DFT results

Crystal; Space group; System; Theory; Remark; Result; lab value
yttrium copper selenide (YCuSe2); C2/m; -; r2SCAN; -; volume 23.2 Å³/atom; -
lanthanum indium sulfide (LaInS3); P21/m; temp. 600 K; r²SCAN+rVV10; -; "median speed (heat carriers along the worst direction) 1.2 km/s; median lifetime (heat carriers along the worst direction) 6.3 ps"; -
SrP8N14; Cmcm; temp. 600 K; r2SCAN; -; "median free path (heat carriers) 13 nm; median speed (heat carriers) 3.8 km/s; median lifetime (heat carriers) 2.9 ps"; -
Cd2ZnSe3; Imm2; -; HSE06 + spin-orbit coupling; -; "undoped Seebeck coefficient (a, 900 K) -600 μV/K; undoped Seebeck coefficient (b, 900 K) -692 μV/K; undoped Seebeck coefficient (c, 900 K) -651 μV/K"; -
BaHfAs2O8; C2/m; -; r2SCAN; -; "highest mode slope 1.1 cm-1/GPa; highest mode Gruneisen parameter 0.05; least Gruneisen parameter of modes from 50 cm-1 -0.8; bulk modulus 44 GPa"; -
Dy2OS2; Pnma; at 300 K; r2SCAN; -; "lattice thermal conductivity (a) 2.4 W/(m K); lattice thermal conductivity (b) 7.1 W/(m K); lattice thermal conductivity (c) 3.9 W/(m K)"; -
ScLiP2O7; P21; -; r2SCAN; -; "rms displacement along one axis at 0 K (Li) 0.089 Å; rms displacement along one axis at 0 K (Sc) 0.042 Å; rms displacement along one axis at 0 K (P) 0.041 Å; rms displacement along one axis at 0 K (O) 0.059 Å"; -
cadmium beryllium oxide (Cd2BeO3); Cmc21; -; r2SCAN; signs depend on the cell's orientation; "second-harmonic coefficient (d33) 14.8 pm/V; second-harmonic coefficient (d31) -5.68 pm/V; second-harmonic coefficient (d32) -0.45 pm/V"; -
Co-Ga compound CoGa3; P42/mnm; -; r2SCAN; -; "mean phonon frequency (Co) 232 cm-1; mean phonon frequency (Ga) 143 cm-1"; -
gadolinite-(Y) (FeBe2Y2Si2O10); -; temp. 300 K; r²SCAN+U; -; "lattice thermal conductivity 6.2 W/(m K); isotopically pure lattice thermal conductivity 6.2 W/(m K); lattice thermal conductivity in 100 nm grains 4.3 W/(m K); lattice thermal diffusivity 2.4 mm²/s; isochoric heat capacity 2.61 MJ/(m³ K); heat capacity weighted anharmonic linewidth percent of frequency 1.5"; -
Hg3TeSe2; Cc; valence-band holes; HSE06 + spin-orbit coupling; -; "Seebeck coefficient at 900 K (doping 1e+18 per cm³) -50 μV/K; Seebeck coefficient at 900 K (doping 1e+19 per cm³) -3 μV/K; Seebeck coefficient at 900 K (doping 1e+20 per cm³) 181 μV/K; Seebeck coefficient at 900 K (doping 1e+21 per cm³) 79 μV/K"; -
Na3SbO4; P2/c; valence-band holes; HSE06 + spin-orbit coupling; The holes are so heavy that they may hop rather than move in bands, which the calculation assumes; "Seebeck coefficient at 900 K (doping 1e+18 per cm³) 874 μV/K; Seebeck coefficient at 900 K (doping 1e+19 per cm³) 676 μV/K; Seebeck coefficient at 900 K (doping 1e+20 per cm³) 477 μV/K; Seebeck coefficient at 900 K (doping 1e+21 per cm³) 278 μV/K"; -
MnAg2TeO6; R3; -; r²SCAN+U; without LO-TO splitting; top optical phonon 656 cm-1; -
C5H11KO8S; P21; -; r²SCAN and r²SCAN+rVV10; -; "electronic permittivity 2.52; ionic permittivity 1.98; refractive index 1.59; birefringence 0.028; reflectance below the gap 0.051; electronic polarisability 17.8 Å³ per formula unit"; -
nickel silicide (Ni5Si); Cmmm; -; r2SCAN; -; "vibrational free energy (50 K) 42 meV/atom; vibrational free energy (100 K) 40 meV/atom; vibrational free energy (200 K) 28 meV/atom; vibrational free energy (298 K) 6 meV/atom; vibrational free energy (600 K) -103 meV/atom; vibrational free energy (1000 K) -306 meV/atom"; -
orthorhombic GaLiSe2; -; -; r2SCAN; -; static permittivity 8.0; -
Sr-Ni-Al compound SrNi2Al9; P6/mmm; -; r2SCAN; without LO-TO splitting; top optical phonon 460 cm-1; -
AuLaOS; Cmme; temp. 300 K; r2SCAN; -; "frequency below which heat is carried in 100 nm grains (50%) 69 cm-1; frequency below which heat is carried in 100 nm grains (90%) 332 cm-1"; -
barium palladium vanadium oxide (BaPdV2O8); P-3; -; r2SCAN; -; "mean phonon frequency (Ba) 80 cm-1; mean phonon frequency (Pd) 265 cm-1; mean phonon frequency (V) 410 cm-1; mean phonon frequency (O) 441 cm-1"; -
Pb2OF2; P42/nmc; -; r2SCAN; -; static permittivity 20.8; -
gamma-BeLi2SiO4; -; -; r2SCAN; -; "electronic permittivity 2.63; ionic permittivity 3.76; refractive index 1.62; birefringence 0.022; reflectance below the gap 0.056; electronic polarisability 6.05 Å³ per formula unit"; BeLi2SiO4 (liberite, Pc): refractive index 1.6332 (at 589 nm, middle principal value)
Rb3TaO8; I-42m; CB electrons; r²SCAN + spin-orbit coupling; -; "Seebeck coefficient at 300 K (doping 1e+18 per cm³) -612 μV/K; Seebeck coefficient at 300 K (doping 1e+19 per cm³) -414 μV/K; Seebeck coefficient at 300 K (doping 1e+20 per cm³) -224 μV/K; Seebeck coefficient at 300 K (doping 1e+21 per cm³) -78 μV/K"; -
Sr2NiSe2O6Cl2; P21/c; -; r²SCAN+U; -; "mean phonon frequency (Sr) 115 cm-1; mean phonon frequency (Ni) 198 cm-1; mean phonon frequency (Se) 259 cm-1; mean phonon frequency (Cl) 158 cm-1; mean phonon frequency (O) 427 cm-1"; -
silver bismuth fluoride (Ag5BiF8); I-4; -; r2SCAN; -; static permittivity 17.1; -